Simulation summary

formula, symmetry, system, theory, remark, result, measured
Cs3SbSe4, Pnma, -, HSE06+D3, -, magnetic moment 0.0 Bohr magnetons per atom, -
LaPd3Si, P4mm, -, r2SCAN, -, magnetic moment 0.0 Bohr magnetons per atom, -
CsTi7Bi3, P-3m1, -, r²SCAN+rVV10, -, weighted surface energy of the Wulff shape 0.39 J/m²; Wulff area fraction of the main facet family 76 %; flatness of the Wulff polyhedron 6.25; elongation of the equilibrium crystal shape 1; Wulff shape sphericity Ψ 0.56; formation energy E_f of 5 nm NPs -0.116 eV per atom, -
YBiTe, P4/nmm, -, r2SCAN, -, magnetic moment 0.0 Bohr magnetons per atom, -
Np2Te3, Pnma, -, r²SCAN+rVV10, -, magnetic moment 1.6 Bohr magnetons per atom, -
ZnBeTe2, Pna2_1, -, HSE06, -, enthalpy of formation -0.5 eV per atom, -
Li2CoRuSb2, P-4m2, -, PBEsol, -, shear modulus 28 GPa; modulus of elasticity 73 GPa, -
Ag4Sn7Se16, R-3m, -, r²SCAN+rVV10, -, density 6.08 g/cm³; energy relative to the most stable decomposition products 27 meV atom⁻¹; cohesive energy 3.32 eV per atom, -
CoAl3O6, Ia-3, -, HSE06, -, computed smallest direct gap 4.42 eV; density 4.50 g/cm³; energy relative to the most stable decomposition products 53 meV atom⁻¹, -
NiAl6TiO12, R3c, -, r2SCAN, -, density 4.30 g/cm³; energy relative to the most stable decomposition products 43 meV atom⁻¹; cohesive energy 6.31 eV per atom, -
La2O2(CN2) (lanthanum dioxymonocyanamide), P-3m1, -, r²SCAN+rVV10, -, density 5.04 g/cm³; energy relative to the most stable decomposition products -50 meV atom⁻¹; cohesive energy 6.85 eV per atom, -
FeAlVO4, Imma, -, r²SCAN+rVV10, -, maximum on-site magnetic moment 3.40 μ_B; magnetization 0.33 T; energy of the lowest non-ferromagnetic order relative to the ferromagnetic state -137 meV per magnetic atom, -
LiHf2N3, P-3m1, (0001) surface plane, r2SCAN, -, surface energy per unit area 0.8 J/m², -
BaMgGa2, I4_1/amd, -, r²SCAN+rVV10, -, magnetic moment 0.0 Bohr magnetons per atom, -
MgZnO2, R-3m, -, r²SCAN+rVV10, -, magnetic moment 0.0 Bohr magnetons per atom, -
TaBe2C2, P-3m1, -, r2SCAN, -, enthalpy of formation -0.4 eV per atom, -
KTlIn6Ga4O16, P2/m, -, HSE06, -, computed electronic band gap 2.2 eV, -
KIrTe2, R-3m, -, HSE06, -, computed smallest direct gap 1.73 eV; computed band gap in the presence of spin-orbit coupling 1.25 eV, -
Nb5Si3 (pentaniobium trisilicide), I4/mcm, (102) surface plane, r2SCAN, -, surface energy per unit area 2.5 J/m², -
In2AlBAs4, I-4, -, HSE06, -, computed smallest direct gap 1.45 eV; computed band gap in the presence of spin-orbit coupling 1.33 eV; density 5.24 g/cm³; energy relative to the most stable decomposition products 111 meV atom⁻¹, -
LaMoN3, R3c, -, r2SCAN, -, magnetic moment 0.0 Bohr magnetons per atom, -
MgBeSi2N4, Pc, -, HSE06, -, computed electronic band gap 6.3 eV, -
Cs4Co2W2N7, P-1, -, r2SCAN, -, enthalpy of formation -0.4 eV per atom, -
YScCu5Be2Al3, C2, -, r2SCAN, -, enthalpy of formation -0.4 eV per atom, -
BaCuO2, P42/mmc, -, r²SCAN+U, -, bulk modulus B 113 GPa, BaCuO2 (Im-3m): bulk modulus = 114 GPa
Pd4Sn, R-3m, -, r2SCAN, -, density 11.43 g/cm³; energy relative to the most stable decomposition products 17 meV atom⁻¹; cohesive energy 4.33 eV per atom; electronic density of states at the Fermi level N(EF) 0.69 per eV per atom, -
VRu3Ir2, P-62m, -, "r²SCAN, from the Fermi surface", -, average plasma frequency ωp 4.84 eV, -
SrZn15SeS15, Pmc2_1, -, r²SCANh, -, computed electronic band gap 3.2 eV, -
Ca6Bi2S9, C2/c, "neutral sulfur vacancy defect (VS), sulfur chemical potential at its upper limit", r2SCAN, -, defect formation enthalpy ΔHf 3.2 eV, -
Ir2N, P-3m1, -, r²SCAN+rVV10, -, enthalpy of formation 0.4 eV per atom, -
Ni24OsSi7, Pm-3m, -, PBEsol, the magnetic order is undecided, magnetic moment 0.0 Bohr magnetons per atom, -
CdF2 (cadmium fluoride), P4_2/mnm, -, an optimally tuned hybrid (PBE-based), -, tuned short-range exact-exchange admixture 40.6 %; spread Ω of the Wannier function used in the optimal tuning 0.60 Å², -